Simulation summary

* pyrochlore O7Pt2Tl2, In replacing Tl, on 1 of 8 sublattice sites: WC (remark: doubtful: it includes the strain energy of another functional's geometry) substitution energy -2.09 eV